Simulation summary

Q: What does r2SCAN meta-GGA give for the (20-23) surface of TlY4S3 (space group P63/mmc)?
A: The surface energy is 1.0 J/m².

Q: What does r2SCAN meta-GGA give for ScIn(BO₃)₂ (space group #148)?
A: The energy of formation is -2.8 eV per atom.

Task: estimate the r2SCAN meta-GGA result for Ta₄NbRe₃ (space group #47).
Answer: net moment 0.0 μB per atom

Q: What does r2SCAN+rVV10 give for cubic perovskite cesium calcium bromide (space group #221)?
A: The shear modulus is 14 GPa and the Young's modulus is 35 GPa.

Q: What does r2SCAN meta-GGA give for tialite (aluminum titanate)?
A: The net moment is 0.0 μB per atom.

Task: estimate the r2SCAN+DMFT at 600 K with a fixed double counting result for Ni5GaAs (space group P4/mmm).
Answer: magnetic ions' share of the states at the poorer edge of the gap by DMFT, taken as 0 if there is no gap or a wide band sets it 0.00 %

Q: What does r2SCAN meta-GGA give for MnFe7 (space group Im-3m)?
A: The energy of formation is 0.1 eV per atom.

Q: What does DFT (PBEsol) give for ScTi₂Co₃ (space group #123)?
A: The bulk modulus is 141 GPa.

Task: estimate the r2SCAN meta-GGA result for LiMgAs (space group #216).
Answer: energy of formation -0.6 eV per atom

Task: estimate the r2SCAN+rVV10 result for a (310)-oriented skutterudite cobalt triarsenide surface (nonmagnetic calculation) (remark: may be polar).
Answer: surface energy 1.5 J/m²

Task: estimate the r2SCAN meta-GGA result for Fe₂Ni₅Al (space group #139).
Answer: net moment 1.0 μB per atom

Task: estimate the r2SCAN meta-GGA result for Fe2Ni9Cu (space group P4/mmm).
Answer: density 9.02 g/cm³, energy above competing phases 14 meV/atom, cohesive energy 4.67 eV/atom and states at Fermi level 0.65 per eV per atom